According to PET-OMAD-S (machine-learned potential), neutral V_C (next to 3 Hf and 3 Zr) in Hf2Zr2C3N [No. 166] (32-atom cell, from the pure elements) has an E_form of 2.06 eV.

At the DFT-PBEsol level, a neutral Te vacancy in a sheet of Al2TeSe (36-atom cell, from the pure elements) shows an E_form of 1.87 eV.

According to DFT-PBE, a neutral Nb-on-Ta antisite in K2TaNbO6 [P4/mmm] (40-atom cell, from the pure elements) (remark: doubtful: it includes the strain energy of another functional's geometry) has an E_form of 0.55 eV.

According to SevenNet-l3i5 (machine-learned potential), a neutral Al-on-In antisite (next to 1 As and 3 P) in In2Al2P3As [Pm] (32-atom cell, from the pure elements) has an E_form of -0.83 eV.

According to DFT-PBE, neutral V_In in InGa2AlO6 (indium gallium aluminum oxide) [No. 146] (40-atom cell, from the pure elements) has an E_form of 7.37 eV.

At the DFT (LDA) level, neutral V_Pd in PdTeSe [No. 156] (27-atom cell, from the pure elements) shows an E_form of 1.65 eV.

At the DFT-r2SCAN level, a neutral N interstitial in CuCr2Se4 [Fd-3m] (28-atom cell, from the pure elements) (remark: doubtful: it includes the strain energy of another functional's geometry) shows an E_form of 3.28 eV.

At the PET-OMat-S (machine-learned potential) level, neutral V_Cd (site 2 of 2) in Cd6ZnS7 (cadmium zinc sulfide) [No. 146] (28-atom cell, from the pure elements) shows an E_form of 4.04 eV.

At the PET-OMat-S (machine-learned potential) level, neutral V_Ni (next to 4 Ni) in Cr23C6-type Ni23B6 (29-atom cell, B-rich) shows an E_form of 0.69 eV.

According to PET-OMat-S (machine-learned potential), neutral V_Al (next to 6 Al and 6 Ti) in intermetallic TiAl2 [No. 63] (36-atom cell, Ti-rich) has an E_form of 1.78 eV.

At the DFT (LDA) level, a neutral In vacancy in InLiO [Cmmm] (under -0.8% of biaxial strain in the (110) plane (on the ordered crystal's own axes), 24-atom cell, from the pure elements) shows an E_form of 0.87 eV.

At the rev-vdW-DF2 level, neutral V_Sb (next to 6 Se) in GeSb2Se2Te2 [No. 160] (28-atom cell, from the pure elements) shows an E_form of 1.11 eV.

At the PET-OMat-S (machine-learned potential) level, neutral V_In (next to 4 Sb) in InAlSbAs [No. 156] (36-atom cell, from the pure elements) shows an E_form of 1.21 eV.

At the MACE-MPA-0 (machine-learned potential) level, a neutral H interstitial in KMgP [Cmme] (under -4.5% of biaxial strain in the (110) plane (on the ordered crystal's own axes), 24-atom cell, from the pure elements) shows an E_form of 0.70 eV.

At the DFT-PBEsol level, neutral V_Si in chalcopyrite MgSiN2 (32-atom cell, from the pure elements) shows an E_form of 11.84 eV.

According to DFT-r2SCAN, neutral V_Y (site 2 of 2) in Sc4Y3N7 (scandium yttrium nitride) [No. 12] (42-atom cell, from the pure elements) has an E_form of 9.03 eV.

According to r²SCAN+rVV10, a neutral Te vacancy (site 4 of 4) in BiSb3Se2Te4 [Cm] (30-atom cell, from the pure elements) (remark: doubtful: it includes the strain energy of another functional's geometry) has an E_form of 1.58 eV.

At the PET-OMAD-S (machine-learned potential) level, neutral V_Pt in intermetallic Mo6PtAl [No. 200] (32-atom cell, from the pure elements) shows an E_form of 4.22 eV.

At the DFT-PBE level, neutral Ta_B (site 2 of 2) in B2TaNbO8 [No. 119] (48-atom cell, from the pure elements) shows an E_form of 6.10 eV.

According to DFT-PBEsol, neutral V_Ge in GeSi7 [No. 160] (32-atom cell, Ge-rich) (remark: doubtful: it includes the strain energy of another functional's geometry) has an E_form of 2.99 eV.

At the DFT-r2SCAN level, neutral V_Bi in Laves phase KBi2 (24-atom cell, Bi-rich) (remark: doubtful: the k-mesh, or the interpolation on it, may be too coarse) shows an E_form of 0.84 eV.

At the vdW-DF-cx level, neutral Se_Ge (site 2 of 2) in Ge2Sb4SeTe7 [No. 1] (28-atom cell, from the pure elements) (remark: doubtful: it includes the strain energy of another functional's geometry) shows an E_form of 0.95 eV.

At the MACE-MPA-0 (machine-learned potential) level, neutral Cu_i in Hf3ZrO8 (hafnium zirconium oxide) [No. 121] (24-atom cell, from the pure elements) shows an E_form of 4.38 eV.

According to DFT-r2SCAN, neutral Zr_V in C15 ZrV2 [No. 227] (24-atom cell, V-rich) has an E_form of 0.27 eV.

At the DFT-PBE level, neutral Nb_Ti (14-fold site) in intermetallic Ti5Nb [No. 191] (36-atom cell, Ti-rich) shows an E_form of 0.08 eV.

According to PET-MAD-S 1.6 (machine-learned potential), a neutral Si vacancy (next to 5 Si, 2 Ta and 3 W) in TaW3Si8 [Pmmm] (24-atom cell, from the pure elements) has an E_form of 2.06 eV.

According to DFT-PBEsol, neutral Ru_Ir (next to 7 Al and 1 Ru) in intermetallic MoRu2Ir2Al4 [No. 156] (36-atom cell, from the pure elements) has an E_form of 1.20 eV.

According to DFT-PBEsol, neutral W_Nb in WNbSi4 (tungsten niobium silicide) [No. 12] (36-atom cell, from the pure elements) (remark: doubtful: it includes the strain energy of another functional's geometry) has an E_form of 0.51 eV.

According to PBE+D3(BJ), neutral S_i in In2Ga2S3Se [No. 156] (32-atom cell, from the pure elements) has an E_form of 1.41 eV.

At the MACE-MPA-0 (machine-learned potential) level, neutral V_Si (site 9 of 11) in Ge3Si11 [No. 160] (42-atom cell, Si-rich) shows an E_form of 2.15 eV.

According to DFT-PBE, neutral Ga_Al (site 2 of 5) in GaAl5As6 (gallium aluminum arsenide) [No. 8] (36-atom cell, from the pure elements) (remark: doubtful) has an E_form of 0.30 eV.

At the DFT-PBEsol level, neutral Si_Ge (next to 2 Ge and 2 Si) in SiGe [No. 119] (under -0.8% of biaxial strain in the (001) plane, 30-atom cell, Ge-rich) shows an E_form of -0.06 eV.